Calculations on an aluminum–germanium defect pair (Al<sub>Si</sub>–Ge<sub>Si</sub>) in 4H-silicon carbide (4H polytype, charge 0, spin 1/2, on the hexagonal site of Si and the hexagonal site of Si, about C1 symmetry, nucleus: C with 3 Si at 1.88 Å and 1 Ge at 1.98 Å, 6.3 Å from the atom with the most spin) with DD-PBE0 on HSE06 geometries (remark: probably depends on the cell's size) yield an isotropic ¹³C hyperfine coupling a of 5.18 MHz, an axial ¹³C hyperfine coupling b (A∥ = a + 2b) of 8.08 MHz and a net spin on the atom (in its Voronoi cell) of 0.073 electrons. Calculations on Na on C's site in C in Fd-3m (charge -2, spin 1/2, about C3v symmetry, nucleus: C with 3 C at 1.47 Å and 1 Na at 1.86 Å, with the most spin) with HSE06 yield an isotropic ¹³C hyperfine coupling a of 94.5 MHz, an axial ¹³C hyperfine coupling b (A∥ = a + 2b) of 75.5 MHz, a net spin on the atom (in its Voronoi cell) of 0.600 electrons, a net s spin on the atom (in its PAW sphere) of 0.027 electrons and a net p spin on the atom (in its PAW sphere) of 0.408 electrons.